Task: estimate the DFT-r2SCAN result for Ca2Pd3ZnAs4 (P-4m2).
Answer: wavelength of the reflectance dip 480 nm and R$_{min}$ at the reflectivity dip 32 %

Q: What does DFT-r2SCAN give for Y$_2$ZrIn (P4/mmm)?
A: The wavelength of the reflectance dip is 660 nm and the R$_{min}$ at the reflectivity dip is 45 %.